First-principles data

Q: What does DFT (r2SCAN) give for TiRu2Al2 in I4/mmm?
A: The shear modulus is 133 GPa and the Young's modulus (Y) is 327 GPa.

Task: estimate the DFT (PBEsol) result for the (30-32) face of hexagonal Cu<sub>6</sub>Ga<sub>2</sub>Al intermetallic in No. 189.
Answer: vacuum work function 4.5 eV

Task: estimate the DFT (r2SCAN) result for TiIr in Pm-3m.
Answer: maximum local magnetic moment 0.46 μB, μ<sub>0M</sub> 0.28 T, magnitude of the spin polarization at the Fermi level 59 % and ferromagnetic stabilization energy relative to the lowest competing magnetic order 19.7 meV per magnetic atom

Q: What does r2SCAN+rVV10 give for the (11-20) face of rhombohedral ZnAlAsSe in No. 160?
A: The surface energy γ is 0.8 J/m2.

Q: What does DFT (r2SCAN) give for tetragonal Cu<sub>9</sub>Mg<sub>2</sub>InSn<sub>4</sub>Te<sub>16</sub> in No. 81?
A: The B<sub>0</sub> is 49 GPa.

Q: What does DFT (r2SCAN) give for the (0001) face of rhombohedral Ra<sub>3</sub>(AsO<sub>4</sub>)<sub>2</sub> in No. 166?
A: The H<sub>2</sub>O adsorption energy is -0.74 eV.

Q: What does DFT (r2SCAN) give for GdGe17Si6O47F in P1, #1?
A: The formation energy from the elements is -2.1 eV per atom.

Task: estimate the DFT (r2SCAN) result for Ge2MoN4 in R3m.
Answer: calculated density 6.08 g/cm³, ΔE vs. competing phases -49 meV/atom and E<sub>coh</sub> 4.99 eV per atom

Task: estimate the hybrid DFT (HSE06) result for monoclinic BaSi<sub>3</sub>O<sub>7</sub> in No. 14.
Answer: calculated smallest direct gap 6.76 eV, calculated band gap including spin-orbit coupling 6.66 eV, calculated density 3.30 g/cm³ and ΔE vs. competing phases 23 meV/atom

Task: estimate the PBE0 result for tetragonal tantalum vanadium oxide (Ta<sub>2</sub>VO<sub>6</sub>) in No. 136.
Answer: formation energy from the elements -2.9 eV per atom

Q: What does DFT (r2SCAN) give for the (110) face of monoclinic AgCuSiSe<sub>3</sub> in No. 9?
A: The surface energy γ is 0.3 J/m2.

Task: estimate the hybrid DFT (HSE06) result for Mg2ZnSeS2 in Cmc21.
Answer: calculated smallest direct gap 3.78 eV, calculated band gap including spin-orbit coupling 3.71 eV, calculated density 3.11 g/cm³ and ΔE vs. competing phases 29 meV/atom